Calculations on LaRhCuGa2 [P4/nmm] with r2SCAN meta-GGA yield an orbital-resolved DOS at E_F for La 5d (eV⁻¹ per La atom) of 0.73, an orbital-resolved DOS at E_F for La 4f (eV⁻¹ per La atom) of 0.093, an orbital-resolved DOS at E_F for Rh 4d (eV⁻¹ per Rh atom) of 0.25, an orbital-resolved DOS at E_F for Cu 3d (eV⁻¹ per Cu atom) of 0.13, an orbital-resolved DOS at E_F for Ga 4s (eV⁻¹ per Ga atom) of 0.054 and an orbital-resolved DOS at E_F for Ga 4p (eV⁻¹ per Ga atom) of 0.49.

With r2SCAN meta-GGA, we obtain for UFe₅Sn [Pnma] a volume of 15.3 Å^3/atom.

With r2SCAN+U, we obtain for vanadium dioxide [Pca2₁] a C11 of 354 GPa, a C12 of 181 GPa, a C13 of 146 GPa, a C22 of 344 GPa, a C23 of 174 GPa and a C33 of 402 GPa.

Calculations on SrMg₂WN₄ [Pmn2₁] with r2SCAN meta-GGA yield a Mg NQCC (absolute value) of 4.55 MHz, a position of the highest-frequency peak in the magnesium NQR spectrum of 1.36 MHz, a V_zz at the W nucleus of -14.2 ×10²¹ V/m² and a η_Q(W) of 0.48.

With r2SCAN meta-GGA, we obtain for Y₂CuZn₂ [Immm] a V_zz at the Zn nucleus of -2.32 ×10²¹ V/m², a η_Q(Zn) of 0.67, a Zn NQCC (absolute value) of 6.83 MHz and a position of the highest-frequency peak in the zinc NQR spectrum of 1.91 MHz.

With r2SCAN meta-GGA, we obtain for La₂NiAu₃Al₄ [P4̄m2] an imaginary part of the dielectric constant due to interband transitions at 0.5 eV of 66, an imaginary part of the dielectric constant due to interband transitions at 0.75 eV of 39, an imaginary part of the dielectric constant due to interband transitions at 1 eV of 31, an imaginary part of the dielectric constant due to interband transitions at 1.25 eV of 22, an imaginary part of the dielectric constant due to interband transitions at 1.5 eV of 16 and an imaginary part of the dielectric constant due to interband transitions at 2 eV of 13.

With r2SCAN meta-GGA, we obtain for La₂NiGa₆ [Fm3̄m] an average QTAIM charge of La of 1.33 e, an average QTAIM charge of Ni of -0.36 e and an average QTAIM charge of Ga of -0.38 e.

With r2SCAN meta-GGA, we obtain for Hf₂Rh₃ [C2/m] a CIELAB lightness L* of 76, an a* of 1, a CIELAB yellow-blue coordinate b* of 4 and a CIELAB chroma C* of 4.

Calculations on KPbCu₂Br₆ [P1] with HSE06 hybrid DFT yield a theoretical smallest valence-to-conduction band separation at the same k-point of 0.27 eV.

Calculations on HgPSe₂S [P1̄] with r2SCAN+rVV10 yield an electron mass in a direction 16° away from the perpendicular to the b–c plane of 0.30 m0, an electron effective mass at 18° from the b axis of 0.43 m0 and an electron mass 18° off the c-axis of 0.98 m0.

Calculations on CaPtAl₁₁ [C2/m] with r2SCAN meta-GGA yield a C11 of 155 GPa, a C12 of 59.9 GPa, a C13 of 67.0 GPa, a C22 of 158 GPa, a C23 of 72.3 GPa and a C33 of 105 GPa.

Calculations on FrTcF6 [R-3m] with r2SCAN meta-GGA yield a Tc spin moment magnitude (with SOC) of 1.09 μB and a net spin magnetisation including spin-orbit coupling of 1.99 μB per formula unit.

Calculations on LiCr₂PaO₈ [I4̄m2] with r2SCAN meta-GGA yield a max. atomic-sphere spin moment m_s of 1.38 μB.

Calculations on BaAgAuSn2 [I-4m2] with r2SCAN meta-GGA yield an imaginary part of the dielectric constant due to interband transitions at 3 eV of 13 and an imaginary part of the dielectric constant due to interband transitions at 5 eV of 6.2.

With r2SCAN meta-GGA, we obtain for MgInTiS₄ [Imma] a S 3p-band center vs. VBM (occupied states) of -3.43 eV.

With r2SCAN+rVV10, we obtain for KGdSe₄ [P4/nbm] an E_hull of 0.0 meV atom⁻¹, an atomisation energy per atom of 4.03 eV atom⁻¹ and a theoretical density of 5.30 g/cm³.

Calculations on SrCa5Zn6 [Cmmm] with r2SCAN meta-GGA yield a plasma frequency ω_p of 5.01 eV, a root-mean-square Fermi velocity of 6.24 ×10⁵ m/s, a ρ_0λ product of 13.3 ×10⁻¹⁶ Ω m², a ħω_p,min of 4.52 eV, a largest intraband plasma frequency of 5.46 eV and an electrical resistivity times electron mean free path (ρ·λ) for transport along the best axis of 11.6 ×10⁻¹⁶ Ω m².

Calculations on Sr₃SbP [P2₁/c] with r2SCAN+rVV10 yield a V_zz at the Sb nucleus of -3.62 ×10²¹ V/m², a η_Q(Sb) of 0.75, a Sb NQCC (absolute value) of 47.5 MHz, a position of the highest-frequency peak in the antimony NQR spectrum of 13.1 MHz, a V_zz at the P nucleus of 2.25 ×10²¹ V/m² and a η_Q(P) of 0.89.

Calculations on Tl₂ThBr₆ [P2₁/c] with r2SCAN+rVV10 yield a volume of 35.4 Å^3/atom.

Calculations on La2IBr5 [Pm] with r2SCAN+rVV10 shifted to the HSE06 gap yield a long-wavelength refractive index of 2.07, an ion-clamped dielectric constant of 4.30, an index of refraction at 589 nm of 2.14, a birefringence in the long-wavelength limit of 0.060, a birefringence (λ = 589 nm) of 0.068 and a reciprocal dispersive power of 23.

Calculations on Ni₈GaSb₂ [C2/m] with r2SCAN meta-GGA yield an electronic DOS at the Fermi energy of 0.75 per eV per atom.

With r2SCAN meta-GGA, we obtain for Li₄OsO₅ [I4/m] an average Bader volume of Li of 2.8 Å³, an average Bader volume of Os of 9.9 Å³ and an average Bader volume of O of 12.9 Å³.

With r2SCAN+rVV10 shifted to the HSE06 gap, we obtain for C₁₃H₁₃N₃O₅ [P1̄] a refractive index at 589 nm for light polarized at 35° to a of 1.80, a refractive index (589 nm, 36° from c) of 2.05 and a RI at 589 nm (vibration direction 44° from b) of 5.52.

Calculations on CaTmCuSe₂S [Cmcm] with HSE06 hybrid DFT (remark: 4f levels left out) yield a theoretical energy gap of 1.90 eV.